r2SCAN meta-GGA gives Ga4Ag8Ca (No. 139) a real part of the dielectric function at 633 nm of -18 and an imaginary part of the dielectric function at 633 nm of 23.

r2SCAN meta-GGA predicts that ZnRh4Nb5 (No. 123) has a small-sphere absorption in water over the 400–700 nm range of 10 μm²/μm³ and a small-sphere absorption in water over the 700–1350 nm range of 4.7 μm²/μm³.